Computed values

Compound, Space group, Case, Method, Remark, Result
the aqueous cleavage of the Si-O bond of Si(OSiH3)F2-OSiH3 (a cluster model of SiO2) by NH2OH (by its O), -, "3 further explicit waters, etchant at 1 mol/L, associative path", r2SCAN-D4/SMD//B3LYP-D4, this method missed its lab check, "Gibbs energy of the third intermediate relative to the separated reactants (adduct, 25 °C) 37.5 kJ/mol; Gibbs energy of the fourth intermediate relative to the separated reactants (adduct, 25 °C) 36.0 kJ/mol; Gibbs energy of the fourth transition state relative to the separated reactants (Si-O breaks, 25 °C) 39.8 kJ/mol; Gibbs energy of the product complex relative to the separated reactants (25 °C) 11.2 kJ/mol"
Ir, Fm-3m, "in tension along [210], other stresses relaxed", r²SCAN, -, stiffness of the softest long-wavelength acoustic wave (at 5% tensile strain) 141.5 GPa; stiffness of the softest long-wavelength acoustic wave (at 7.5% tensile strain) 89.7 GPa
Ruddlesden-Popper Sr3Ti2O7 with 1 Hf for Ti in 2 formula units, -, "stress-free, space group C2, the ideal Ruddlesden-Popper cell's axes a ≤ b, single domain at 0 K and fixed strain", PBEsol, "the same calculation in r2SCAN+rVV10 missed its lab check; a very soft mode makes the permittivity uncertain along one axis; the cell is polar, so this may be a frozen ferroelectric's response; its symmetry isn't settled", lowest principal static permittivity 27.7; middle principal static permittivity 286; highest principal static permittivity 372
gas-phase electron-impact dissociative ionization e + PtBr4 → PtBr3⁺ + Br + 2e, -, -, CCSD(T)//ωB97X-D3(BJ), not checked against measurements; a ground state's spin is unsure, thermochemical threshold energy at 0 K 11.06 eV